Task: estimate the r2SCAN+rVV10 result for the band of the rock of CH3 bonded to Pt (6 modes per cell) at the reacting site after the step Pt(MeCp)Me3 → C9H15Pt* + H* (Pt(MeCp)Me3 dissociates at a C-H bond of the ring's methyl) on bare Ir(111) (1.0 nm² cell) (remark: such values missed their lab check in r2SCAN+rVV10; the product may have lower forms).
Answer: ν̃_harm of the band's lowest-wavenumber component 806 cm⁻¹ and harmonic wavenumber of the highest mode in the band 875 cm⁻¹